[PBE+D3(BJ)] GaSbSe2Te (R3m): softest optical mode frequency at q = 0 (negative if unstable) = 39.59 cm⁻¹
[PBE] MnSn2 (I4/mcm), +1% uniaxial strain along [100], other dimensions held: magnetic moment per atom = 0.74 μB per atom
[r2SCAN] VW2N3 (Amm2): a-axis length = 2.797 Å, b = 2.834 Å, cell length c = 14.63 Å, density = 13.19 g cm⁻³, mean nearest-neighbour distance = 2.134 Å, minimum first-shell distance around N = 2.118 Å
[PET-OMat-S (machine-learned potential)] Al2AsSb (Cm): softest optical mode frequency at q = 0 (negative if unstable) = 45.01 cm⁻¹
[EAM (force field)] B2 ZrCu: V/N = 16.2 Å^3/atom
[PBE] InBPAs (P3m1): V/N = 18.6 Å^3/atom
[SevenNet-l3i5 (machine-learned potential)] Lu2Pb2O7 (C2/m) (remark: without LO-TO splitting): maximum zone-center phonon frequency (no LO-TO splitting) = 713 cm⁻¹
[PBE] antiperovskite Ca3SnO (Pm-3m), +1.5% uniaxial strain along [001]: density = 3.683 g cm⁻³, mean nearest-neighbour distance = 2.626 Å, minimum first-shell distance around O = 2.417 Å, maximum distance from O to its first-shell neighbors = 2.461 Å, mean transverse normal strain = -0.319 %